compound  symmetry  case  functional  remark  result
ZrRh3Ge2  P6_3/mmc  (10-10) slab, film thickness 11.0 Å  r2SCAN+SOC  -  E_vac − EF 4.61 eV
In6AsSb5  C2  neutral Sb vacancy defect (site 5 of 5), 36-atom host supercell, chemical potentials taken from the elemental phases  N12  doubtful: it includes the strain energy of another functional's geometry  formation energy E_f 2.54 eV
In2Au2Sn  P2_1/m  -  r2SCAN+SOC  -  density of states within about 0.2 eV of the Fermi energy 0.315 states/eV per atom
Bi3SbGa2Te9  Cm  isolated sheet, number of layers: 1  optB88-vdW  doubtful  ionization energy 5.10 eV
Zr2PdNi3In2  P-4m2  neutral Ni vacancy defect (site 3 of 3), 32-atom supercell  r2SCAN  -  density of states within about 0.4 eV of the Fermi energy 0.667 states/eV per atom
Y4CoPd  C2/c  (001) surface, 10.2 Å film  PBEsol  -  density of states within about 0.2 eV of the Fermi energy 1.188 states/eV per atom
GdPtSi  I4_1md  (110) slab, film thickness 4.3 Å  PBEsol  -  surface formation energy 1.81 J/m2
HfZr7Fe2Ni2As4  Cm  -  r2SCAN  -  atomic volume 17.6 Å^3/atom
pyrite-type RhO2  -  (110) slab, film thickness 6.8 Å  r2SCAN  -  E_vac − EF 5.69 eV
Rb2PtTe2  C2/m  Li dopant on a Pt site, 1/7 substitution  optB88-vdW  doubtful: it includes the strain energy of another functional's geometry  energy of substitution -0.51 eV
Cu2Ga2Se3Te  C2  -  mTASK  -  calculated widest gap in the density of states around EF 1.018 eV; calculated occupied-unoccupied gap 1.018 eV
La5Ga2  C2/c  (001) slab, film thickness 13.0 Å  r2SCAN  -  density of states within about 0.2 eV of the Fermi energy 1.147 states/eV per atom
Ba2SnGe  Amm2  (010) slab, film thickness 7.7 Å  MGGAC  -  calculated band gap Eg 0.00 eV
Sc3Ga4Ge2  P-62m  -  PET-MAD-S 1.6 (machine-learned potential)  -  bulk modulus B0 80 GPa
SrIr2B2  Fddd  neutral B vacancy defect, 30-atom supercell  PBEsol  -  density of states within about 0.4 eV of the Fermi energy 0.249 states/eV per atom
PdNiGe  P4/nmm  Si dopant on a Ge site, 1/8 substitution  SevenNet-l3i5 (machine-learned potential)  -  energy of substitution -0.64 eV
Zr6PtPd  Pm-3  neutral antisite Zr on the Pt sublattice, 32-atom host supercell, chemical potentials taken from the elemental phases  MS0  doubtful: it includes the strain energy of another functional's geometry  formation energy E_f 3.30 eV
B2NP  R3m  (11-20) slab, film thickness 4.4 Å  r2SCAN  -  density of states within about 0.2 eV of the Fermi energy 0.105 states/eV per atom
KNaPdS2  Cmc2_1  (010) slab, film thickness 22.0 Å  HSE06  -  surface formation energy 0.51 J/m2
MgCo5Ga4  P4/mmm  -  r2SCAN  -  density of states within about 0.2 eV of the Fermi energy 0.336 states/eV per atom
Al4CN2O  I-42m  -  mBEEF  -  calculated widest gap in the density of states around EF 2.653 eV; calculated occupied-unoccupied gap 2.653 eV
Ag2Cu7  P-31m  (11-20) slab, film thickness 6.8 Å  PET-OMat-S (machine-learned potential)  -  surface formation energy 1.27 J/m2
Ni5In2Sn  Cmmm  -  r2SCAN  -  a-axis lattice constant 6.573 angstrom; b 8.236 angstrom; cell length c 4.132 angstrom; ρ 9.530 g/cm^3; mean nearest-neighbour (NN) spacing 2.567 angstrom; mean separation ⟨d⟩ between indium and its 12 closest neighbors 2.748 angstrom
CaCoNiGe2  I-4m2  (100) slab, film thickness 7.9 Å  PBEsol  -  density of states within about 0.2 eV of the Fermi energy 0.745 states/eV per atom; largest local spin magnetic moment μ_spin 0.000 μ_B
BaAg4Sb2  P4_2/mnm  -  PET-OMAD-S (machine-learned potential)  without LO-TO splitting  ω_max(Γ) 148 cm⁻¹
Y3Zn2Ga  -  (110) film, about 8 Å thick, with In for the outermost Ga  PBEsol  -  mean nearest-neighbour (NN) spacing 3.002 angstrom; thickness d from the bottommost to the topmost atom 5.447 angstrom; substituent–host nearest-neighbor distance in the film 3.110 angstrom
Ti4CoZn3  P4/mmm  (110) slab, film thickness 6.4 Å  PBEsol  -  density of states within about 0.2 eV of the Fermi energy 1.043 states/eV per atom; spin polarization near the Fermi level -1.59 %; largest local spin magnetic moment μ_spin 0.896 μ_B
rock-salt HfC  -  Zn dopant on a Hf site, 1/16 substitution  rVV10  -  density of states within about 0.4 eV of the Fermi energy 0.232 states/eV per atom
Cs4TeHI  I4mm  (100) slab, film thickness 8.5 Å  HSEsol  -  calculated band gap Eg 1.35 eV
Ga6PSb3As2  C2  -  LDA  doubtful: it includes the strain energy of another functional's geometry  mixing enthalpy with respect to C2 Ga6PAs5 and C2 Ga6PSb5 29.14 meV per atom
SrCu3Ge2  C2/m  (110) slab, film thickness 11.6 Å  r2SCAN  -  surface formation energy 1.10 J/m2
Au5Ag2In6Sb2  P1  neutral Sb vacancy defect (10-fold site), 30-atom supercell  PBEsol  -  density of states within about 0.4 eV of the Fermi energy 0.369 states/eV per atom